compound	case	theory	remark	result
otherwise H-passivated (111) surface of Si	band of the Si-H stretch of SiH bonded to three Si (one mode per cell) at the reacting site after the step SiH4(g) → SiH3* + H* (at two neighbouring top atoms (bare Si and bare Si)), 1.2 nm² cell	rev-vdW-DF2	the product may have lower forms	harmonic normal-mode frequency 2068 cm-1
α-cristobalite SiO2(101) with a single-silanol density of 4.9 nm⁻²	band of the O-H stretch of hydrogen-bonded OH bonded to Hf and Si (one mode per cell) at the reacting site after the step O-H* + HfBr4 → O-HfBr3* + HBr, 1.6 nm² cell	r2SCAN+rVV10	such values missed their lab check in r2SCAN+rVV10; the product may have lower forms	harmonic normal-mode frequency 3511 cm-1; vibrational wavenumber in the harmonic approximation with hydrogen exchanged for deuterium 2557 cm-1